First-principles data

TiTaInC (P-6m2), cell parameters taken from TiVInC | HSE06 | density of states within about 0.2 eV of the Fermi energy 0.272 states/eV per atom
TiMoInC (P-6m2) | r2SCAN+SOC | density of states within about 0.2 eV of the Fermi energy 0.462 states/eV per atom
IrAl3 (P2/c) | LAK | density of states within about 0.2 eV of the Fermi energy 0.264 states/eV per atom
RuPt2Al4 (R-3m), uniaxial [0001] strain of -2% | r²SCAN | density of states within about 0.2 eV of the Fermi energy 0.262 states/eV per atom | total energy per atom referenced to zero strain 4.891 meV atom⁻¹ | σ (uniaxial, tension positive) -5.302 GPa
Y4LaAl5 (P4/mmm), on the lattice of Y4ScAl5 | LDA | density of states within about 0.2 eV of the Fermi energy 0.322 states/eV per atom
Ca3Sn (Pm-3m) | r2SCAN+SOC | density of states within about 0.2 eV of the Fermi energy 0.326 states/eV per atom
rock-salt ZnS (Fm-3m) | rVV10 | density of states within about 0.2 eV of the Fermi energy 0.289 states/eV per atom | Fermi velocity averaged over the Fermi surface 3.436 10⁵ m/s
Ni2AgSn2 (P3m1) | r²SCAN | density of states within about 0.2 eV of the Fermi energy 0.335 states/eV per atom | intraband plasma frequency ωp (isotropic average) 4.936 eV | in-plane Drude plasma frequency 5.427 eV | ħω_p,c 3.765 eV | ρ × λ (directional average) 14.59 10⁻¹⁶ Ω m² | ab-plane ρ × λ 12.57 10⁻¹⁶ Ω m²
CoGe (Pnma), biaxially strained by -3% in the (010) plane, cell otherwise fixed | MS-B86bl | density of states within about 0.2 eV of the Fermi energy 0.726 states/eV per atom
TiCoAgCu (P4mm), pressure: 2 GPa | HSE06 | density of states within about 0.2 eV of the Fermi energy 0.642 states/eV per atom | Fermi velocity averaged over the Fermi surface 2.741 10⁵ m/s
Sc3TiN4 (Cmmm) | revTPSS | density of states within about 0.2 eV of the Fermi energy 0.179 states/eV per atom
Li3Tl (Fm-3m), +1% biaxial strain parallel to (111) | SCAN | density of states within about 0.2 eV of the Fermi energy 0.365 states/eV per atom | Fermi velocity averaged over the Fermi surface 8.975 10⁵ m/s | total energy per atom referenced to zero strain 0.619 meV atom⁻¹ | direction-averaged in-plane stress σip (positive for tension) 0.661 GPa
Ga2Al3N3P2 (R3m) | rVV10 | density of states within about 0.2 eV of the Fermi energy 0.072 states/eV per atom
NbSiC (P4/nmm) | rSCAN | density of states within about 0.2 eV of the Fermi energy 0.460 states/eV per atom
IrPdAl4 (C2/m) | r2SCAN+SOC | density of states within about 0.2 eV of the Fermi energy 0.212 states/eV per atom
Mg2RuGa3 (R-3m), -3% biaxial strain in the (0001) plane | r²SCAN | density of states within about 0.2 eV of the Fermi energy 0.336 states/eV per atom | total energy per atom referenced to zero strain 18.78 meV atom⁻¹ | direction-averaged in-plane stress σip (positive for tension) -6.526 GPa
NbMo2CN2 (Amm2) | SCAN | density of states within about 0.2 eV of the Fermi energy 0.323 states/eV per atom
Zn3CoN (P4/mmm), uniaxial [001] strain of -2% | LAK | density of states within about 0.2 eV of the Fermi energy 0.241 states/eV per atom | spin polarisation of the electronic states near the Fermi level -14.85 % | largest local magnetic moment (spin contribution) 1.074 μB
D022 TaNi3 (I4/mmm), -3.6% biaxial strain in the (001) plane | GGA-PBEsol | density of states within about 0.2 eV of the Fermi energy 0.374 states/eV per atom | Fermi velocity averaged over the Fermi surface 4.456 10⁵ m/s | total energy per atom referenced to zero strain 41.25 meV atom⁻¹ | direction-averaged in-plane stress σip (positive for tension) -16.29 GPa
NbMo4Pt2Cu (P-4m2) | SOGGA11 | density of states within about 0.2 eV of the Fermi energy 0.811 states/eV per atom
Ta2Ru3C2N3 (P3m1) | r²SCAN | density of states within about 0.2 eV of the Fermi energy 0.478 states/eV per atom
Ti2AgH2 (I4/mmm), on the lattice of Ti2FeH2 | GGA-PBEsol | density of states within about 0.2 eV of the Fermi energy 0.984 states/eV per atom
Ba3SrN4Cl2 (P1) | GGA-PBEsol | density of states within about 0.2 eV of the Fermi energy 0.458 states/eV per atom | modulus of rigidity (Hill average) 22.04 GPa | Hill Young's modulus EH 56.80 GPa | VRH Poisson's ratio 0.289 | aggregate compressional wave velocity VP 3.937 km s⁻¹ | shear sound speed (polycrystalline) 2.145 km s⁻¹
Ti2Si (Immm) | PBEsol+SOC | density of states within about 0.2 eV of the Fermi energy 0.745 states/eV per atom | Fermi velocity averaged over the Fermi surface 2.651 10⁵ m/s
NbZrCN (R3m) | r2SCAN+SOC | density of states within about 0.2 eV of the Fermi energy 0.328 states/eV per atom
NiAgIn4 (P4/mmm) | HSE06 | density of states within about 0.2 eV of the Fermi energy 0.302 states/eV per atom
MoCu3 (P63/mmc), cell parameters taken from MoIr3 | BEEF-vdW (remark: doubtful: the average over energy may be far from the value at the Fermi level itself, and can even change the other way) | density of states within about 0.2 eV of the Fermi energy 1.017 states/eV per atom
Co3PtN (Pm-3m), +1% biaxial strain parallel to (001) | LDA | density of states within about 0.2 eV of the Fermi energy 1.069 states/eV per atom | spin polarisation of the electronic states near the Fermi level -70.40 % | largest local magnetic moment (spin contribution) 1.493 μB
Sc2IrAg (Fm-3m), on the lattice of Sc2IrCu | LDA | density of states within about 0.2 eV of the Fermi energy 0.599 states/eV per atom | Fermi velocity averaged over the Fermi surface 4.823 10⁵ m/s
HfTi2N2 (Immm), pressure: 7.5 GPa | HISS | density of states within about 0.2 eV of the Fermi energy 0.271 states/eV per atom
Ag4SrSb2 (R-3m), cell parameters taken from Ag4SrAs2 | GGA-PBEsol | density of states within about 0.2 eV of the Fermi energy 0.182 states/eV per atom
Sc2C (R-3m) | MS-B86bl | density of states within about 0.2 eV of the Fermi energy 0.534 states/eV per atom | Fermi velocity averaged over the Fermi surface 1.622 10⁵ m/s